Computed values

DFT-LDA run on wurtzite AlN with Sc on 27.1% of the cation sites, (0001) film at -1% biaxial strain, one quasi-random Al35Sc13N48 cell (remark: the same calculation in r2SCAN+rVV10 missed its lab check) finished: electromechanical coupling kt² = 14.6 %